Simulation summary

rev-vdW-DF2 predicts that ScSBr in No. 59 has an atomic volume of 25.2 Å³/atom. VASP (PBEsol with hybrid band edges) gives SnO containing 10^17 Na atoms/cm³, grown at 400 °C and anion richness 1 (0 = anion-poor, 1 = anion-rich) (remark: in holes, at the solubility limit) a log10 of the maximum achievable doping in cm⁻³ of 18.15. r²SCAN gives LuYPt2 (110) in No. 225 a surface formation energy of 1.15 J/m². DFT-LDA predicts that SrYPd2 in No. 123 has an atomic volume of 21.8 Å³/atom. r²SCAN+U, at the ground state's structure predicts that RbSrBr3 in No. 62 has an estimated energy gap from the Eu²⁺ 5d level to the bottom of the conduction band of 0.81 eV. VASP (PBE) predicts that 1 µm of GaP, doped to 1e15 cm⁻³ has a BV of 41.2 V, an electron drift velocity at breakdown of 0.737 10⁷ cm/s and a field strength for a hole impact ionisation rate of 10⁴ per cm of 0.376 MV/cm. Our DFT code (r²SCAN) predicts that WS2 containing 10^20.38 Nb atoms/cm³, grown at 1100 °C and anion richness 0.75 (0 = anion-poor, 1 = anion-rich) has a log₁₀ of the free-hole density n_h in cm⁻³ of 20.38, an acceptor ionization energy of 0.110 eV and a dopant chemical potential relative to saturation of -0.334 eV. GGA-PBE gives the +1.5% strained NC-Si-O-Si(O)-Br surface dimer a combined strain and steric hindrance energy of 0.92 eV per dimer. HSE06+D3 gives MnBrCl in No. 156 a formation enthalpy of -1.55 eV/atom. HSE06 momentum matrix elements and transition energies predicts that the Zn impurity in Al14Ga22N36 has a radiative capture coefficient for electrons of 1.18 10⁻¹³ cm³/s. r²SCAN gives La2MnRuGa2 in No. 115 a formation enthalpy of -0.49 eV/atom. r²SCAN+rVV10 gives Ca3SiO (110) in No. 221 (differently terminated) (remark: may be polar) a surface formation energy of 1.62 J/m². r²SCAN+rVV10 gives Ba3PN in No. 62 a crystal density of 5.29 g/cm^3, an energy above the convex hull of competing phases of 14 meV/atom and an E_coh per atom of 3.98 eV/atom. r²SCAN+rVV10 gives Li3SrAlS4 in No. 11 a formation enthalpy of -1.64 eV/atom. DD-r²SCANH with spin-orbit coupling predicts that CaBe2As2 in No. 164 has an E_g^dir − E_g (DD-r2SCANH) of 0.88 eV. GGA-PBE predicts that the Si(O)–O–Si dimer terminated by HS (left) and NH2 (right) under +0.5% strain has a combined strain and steric hindrance energy of 0.50 eV per dimer and an ionization energy (IE) of 4.60 eV.